Calculated properties

[r²SCAN] Si atom occupying an W site in amorphous W36Si14N50, mean over sites (remark: not checked against measurements; a learned potential made the glass; some hops don't start from their lowest state; some hops end in hardly any well; sites were chosen for an easy hop of the host's atom): activation energy of the vacancy hop relative to that of W itself (difference in barriers minus vacancy binding) = -0.68 eV